Q: What does HSE06 hybrid DFT give for Ge2BiNbO6 [#146] (remark: doubtful: it includes the strain energy of another functional's geometry)?
A: The formation energy is -1.53 eV per atom.